Calculated properties

amorphous In-Ga-Zn oxide (In:Ga:Zn = 1:3:2), Ga atom (with a share of the trapped electrons; neighbours O at 1.88, 1.91 and 1.91 Å; nearest metal In at 2.60 Å; 4.47 Å from the defect) at interstitial H (charge -1; as a hydroxyl; nearest metals Zn at 2.4 Å, In at 2.7 Å, Ga at 2.7 Å, Zn at 2.7 Å and In at 2.8 Å) | LAK ΔSCF on r²SCAN geometries (remark: not checked against measurements; a learned potential made the glass; metals trap two of the electrons, and in HSE06 such forms are almost never as stable as charge +1; includes a lasting rearrangement of the glass; without the cell's charged background, about 0.2 eV higher per unit of positive charge) | core-level Ga 2p binding-energy shift (relative to its element's mean in the defect-free film): -0.76 eV
4H-SiC (space group P63mc, No. 186), Mn(Si) defect, 4H polytype, charge +1, spin 1, on the hexagonal site of Si, about C3v symmetry, nucleus: Si with 4 C at 1.88 to 1.90 Å, 3.1 Å from the atom with the most spin, mean of 9 alike | DD-PBE0 on HSE06 geometries (remark: may be spin-contaminated) | net spin on the atom (in its Voronoi cell): 0.010 electrons
1:1 reaction of aqueous [TiO(OH)4]²⁻ with dissolved C2H5NO2 yielding [TiO(C2H4NO2)(OH)3(H2O)]²⁻, ligand, in any protonation state: glycinate | r²SCAN-D4/SMD//B3LYP-D4 with 12 explicit outer waters (remark: not checked against measurements, and ωB97M-V/SMD's mean absolute error on binding constants is 1.8 log units) | log10 of the equilibrium constant at 25 °C: -0.3
aqueous half-reaction [Mn(OH)(H2O)5]²⁺ + H⁺ + e⁻ ⇌ [Mn(H2O)6]²⁺ | r²SCAN-D4/SMD//B3LYP-D4 with 12 explicit outer waters (remark: the method's mean absolute error on like measurements is 0.30 V; a structure keeps a stray imaginary mode) | standard reduction potential vs SHE: 0.76 V
Bi-doped Si (Fd-3m, 3.12 at.% substitutional Bi, 1.5×10²¹ cm⁻³), periodic array of neutral dopants, at the undoped r2SCAN lattice, no spin-orbit coupling | r²SCAN (remark: not checked against measurements) | Fermi level above the conduction band edge: 0.385 eV
gaseous AlH(NMe2)2, name: bis(dimethylamido)hydridoaluminium | B2GP-PLYP-D3(BJ)//ωB97X-D3(BJ) (remark: not checked against measurements; the ion is at best metastable) | adiabatic electron affinity: -0.26 eV | anion vertical detachment energy: 0.72 eV
a single Cu adatom on bare TiN(100) | r²SCAN+rVV10 (remark: the program warned about an electronic state) | distance to the nearest Ti atom (at the easiest hop's saddle): 2.63 Å | height above the clean surface's outermost atom (at the easiest hop's saddle): 2.12 Å | Bader charge (at the easiest hop's saddle): -0.36 e | magnitude of its Hirshfeld spin moment (at the easiest hop's saddle): 0.00 μB
(0001) face of ruthenium with 25% of its hcp hollows filled by oxygen in a 2×2 superstructure, surface Ru atom (bonded to O and 9 Ru, and to C of the adsorbate; 1.0 Å below the adsorbate-free surface's top heavy atom; one of 2 alike) beside the adsorbed product of the step ZnEt2 → ZnEt* + Et*, coverage 0.99 per nm² | r²SCAN on r²SCAN+rVV10 geometries (remark: the product may have lower forms) | Bader charge of Ru (ground state): 0.32 e | Bader charge of Ru (with the core hole, counting its charge): -0.01 e | range of the initial-state Ru 3d5/2 shifts over the like atoms (highest less lowest): 0.06 eV